Computed values

## surface-bound B atom on a slab of CoAl(110) with Al and Co in the top layer, 1.5 × 10¹⁴ B atoms/cm², lowest-energy position
rev-vdW-DF2 results
largest displacement of a host atom: 0.08 Å
strain energy of the host lattice: 0.10 eV

## H at a subsurface interstitial site of the Si/Ti-terminated Ti5Si3(0001) surface, least strongly bound atom of the H adlayer (10.4 nm⁻², 5 per cell), lowest-energy site at a depth of 2.15 to 4.3 Å, other adatoms remaining on the surface
rev-vdW-DF2 results
largest displacement of a host atom (in the cell, from all its H atoms together): 0.23 Å
strain energy of the host lattice (in the cell, from all its H atoms together): 0.31 eV

## N at a subsurface interstitial site of the Al/Ni-terminated NiAl(110) surface, 5.7 N/nm² adlayer (4 per cell), weakest-bound atom placed in its most stable position at most 2.15 Å beneath the surface, all others adsorbed
rev-vdW-DF2 results
largest displacement of a host atom (in the cell, from all its N atoms together): 0.48 Å
strain energy of the host lattice (in the cell, from all its N atoms together): 2.13 eV

## subsurface interstitial S under the Pd(111) surface, 1.7 S atoms/nm², most stable site 2.15 to 4.3 Å deep
rev-vdW-DF2 results
largest displacement of a host atom: 0.39 Å
strain energy of the host lattice: 1.49 eV

## Si-terminated C49-TiSi2(021) slab with O in a subsurface interstitial position, axes a < c < b, the most weakly bound atom of an adsorbed layer of 9.8 O atoms/nm² (8 per cell), with the others left on the surface, most stable site up to 2.37 Å deep
rev-vdW-DF2 results
remark: the real surface would probably be partly covered by its own adatoms; the layer reconstructs the surface, and other reconstructions may be lower; a whole plane shifted sideways, so it may depend on the slab's size; metastable, as a structure with another adatom moved lies over 1 eV lower
largest displacement of a host atom (in the cell, from all its O atoms together): 1.04 Å
strain energy of the host lattice (in the cell, from all its O atoms together): 4.67 eV

## Mn substituted for one Ti atom 0.2 Å below the TiN(100) surface
rev-vdW-DF2 results
largest displacement of a host atom: 0.06 Å

## transition state of chlorine in-diffusion at the scandium-terminated ScSi(010) surface, axes c < a < b, 1.7 Cl atoms/nm², between its most stable site on the surface and that 2.15 to 4.3 Å deep
rev-vdW-DF2 results
remark: the saddle leads to a state with a displaced host atom
largest displacement of a host atom: 1.97 Å
strain energy of the host lattice: 4.35 eV